Computed values

## GaSc2Sn3 (I4_1/amd, tetragonal)
r2SCAN results
theoretical density: 6.46 g/cm3
energy relative to the most stable decomposition products: 35 meV/atom
cohesive energy (E_coh): 3.90 eV atom⁻¹
N(EF): 0.44 per eV per atom

## KTaWO6 (Ima2)
r2SCAN+rVV10 results
theoretical density: 5.94 g/cm3
energy relative to the most stable decomposition products: 8 meV/atom
cohesive energy (E_coh): 6.57 eV atom⁻¹

## germanium diarsenide (Pbam, orthorhombic)
r2SCAN+rVV10 results
theoretical density: 5.13 g/cm3
energy relative to the most stable decomposition products: -22 meV/atom
cohesive energy (E_coh): 3.45 eV atom⁻¹

## MoNb2 (I4/mmm, tetragonal)
r2SCAN+rVV10 results
theoretical density: 9.18 g/cm3
energy relative to the most stable decomposition products: -2 meV/atom
cohesive energy (E_coh): 6.62 eV atom⁻¹
N(EF): 0.84 per eV per atom

## DyPt2Si (Pnma, orthorhombic)
r2SCAN results
theoretical density: 13.88 g/cm3
energy relative to the most stable decomposition products: -4 meV/atom
N(EF): 0.37 per eV per atom

## Ag2GeHgTe4 (I-4, tetragonal)
r2SCAN results
theoretical density: 6.42 g/cm3
energy relative to the most stable decomposition products: -10 meV/atom
cohesive energy (E_coh): 2.52 eV atom⁻¹

## Nb3Sc2Si3 (Cmcm, orthorhombic)
r2SCAN results
theoretical density: 5.43 g/cm3
energy relative to the most stable decomposition products: 25 meV/atom
cohesive energy (E_coh): 5.91 eV atom⁻¹
N(EF): 0.54 per eV per atom

## calcium difluoride (Fm-3m, cubic)
r2SCAN+rVV10 results
theoretical density: 3.26 g/cm3
energy relative to the most stable decomposition products: -1358 meV/atom
cohesive energy (E_coh): 5.62 eV atom⁻¹
experiment: density = 3.18 g/cm³ (cubic, 293 K), cohesive energy = 374 kcal/mol

## In3Mg5Na2 (I4/mmm, tetragonal)
r2SCAN+rVV10 results
theoretical density: 3.36 g/cm3
energy relative to the most stable decomposition products: 25 meV/atom
cohesive energy (E_coh): 2.04 eV atom⁻¹
N(EF): 0.28 per eV per atom

## Hf3MgO (Cmcm, orthorhombic)
r2SCAN results
theoretical density: 10.77 g/cm3
energy relative to the most stable decomposition products: 181 meV/atom
cohesive energy (E_coh): 5.75 eV atom⁻¹
N(EF): 0.54 per eV per atom

## barium selenate (Pnma, orthorhombic)
r2SCAN+rVV10 results
theoretical density: 5.02 g/cm3
energy relative to the most stable decomposition products: -155 meV/atom
cohesive energy (E_coh): 4.65 eV atom⁻¹

## As3SeZr2 (P4mm, tetragonal)
r2SCAN results
theoretical density: 6.89 g/cm3
energy relative to the most stable decomposition products: 37 meV/atom
N(EF): 0.20 per eV per atom